Simulation summary

Compound  Symmetry  System  Theory  Remark  Result  lab value
CuMg$_2$GaTe$_4$  I$\bar{4}$2m, No. 121  -  MACE-MPA-0 (machine-learned potential)  -  shear modulus (VRH average) 15.89 GPa; Hill-averaged Young's modulus 42.24 GPa; C11 53.50 GPa; C12 33.63 GPa; C13 35.22 GPa; C33 55.54 GPa  -
Ba$_2$C$_2$I  C2/c, No. 15  -  SevenNet-0 (machine-learned potential)  doubtful: it relaxed to a cell whose proportions differ from the given one's by over 8%  shear modulus (VRH average) 7.66 GPa; Hill-averaged Young's modulus 20.92 GPa; Poisson's ratio from the Hill-averaged bulk and shear moduli 0.365; speed of sound (longitudinal, polycrystalline) 2.896 km/s; shear sound speed (polycrystalline) 1.335 km/s; θ$_D$ from elastic constants 139.8 K  -
PbFe$_2$Cl$_6$  P$\bar{3}$1m, No. 162  -  MACE-MPA-0 (machine-learned potential)  -  shear modulus (VRH average) 13.64 GPa; Hill-averaged Young's modulus 36.36 GPa; C11 62.81 GPa; C12 32.48 GPa; C13 24.72 GPa; C33 44.52 GPa  -
SiC  P3m1  -  GFN1-xTB (tight binding)  -  shear modulus (VRH average) 127.2 GPa; Hill-averaged Young's modulus 315.2 GPa; C11 386.4 GPa; C12 119.4 GPa; C13 87.88 GPa; C33 445.9 GPa  SiC (phase not stated): shear modulus = 168.3 GPa (298 K, sample density 3.128 g/cm3); SiC (phase not stated, 4-layer polytype): Young's modulus = 428 GPa (ceramic, 298 K, densified with 1.65 wt% Al at 2200 C, mixed 4H/6H/15R polytypes)
Na$_5$PO$_4$Te  P4/nmm, No. 129  -  MACE-MPA-0 (machine-learned potential)  -  shear modulus (VRH average) 16.28 GPa; Hill-averaged Young's modulus 41.78 GPa; C11 46.93 GPa; C12 27.18 GPa; C13 23.39 GPa; C33 47.70 GPa  -
IrCo$_2$NiGa$_4$  R$\bar{3}$m, No. 166  -  MACE-MPA-0 (machine-learned potential)  -  shear modulus (VRH average) 47.14 GPa; Hill-averaged Young's modulus 130.2 GPa; C11 264.3 GPa; C12 143.5 GPa; C13 129.8 GPa; C33 299.5 GPa  -
Au4CoSn2S7  C2  -  MACE-MPA-0 (machine-learned potential)  not the ground state  shear modulus (VRH average) 8.24 GPa; Hill-averaged Young's modulus 20.60 GPa; Poisson's ratio from the Hill-averaged bulk and shear moduli 0.250; speed of sound (longitudinal, polycrystalline) 2.010 km/s; shear sound speed (polycrystalline) 1.160 km/s; θ$_D$ from elastic constants 130.5 K  -
Sc$_2$InGaO$_6$  R3, No. 146  67% unlike-species pairs, R3 ordering  MACE-MPA-0 (machine-learned potential)  -  shear modulus (VRH average) 62.72 GPa; Hill-averaged Young's modulus 162.0 GPa; highest zone-center phonon frequency of the computed cell 658.5 cm-1; total energy with respect to the R$\bar{3}$ configuration with 67% unlike-atom pairs -8.111 meV atom⁻¹; Poisson's ratio from the Hill-averaged bulk and shear moduli 0.292; speed of sound (longitudinal, polycrystalline) 6.610 km/s  -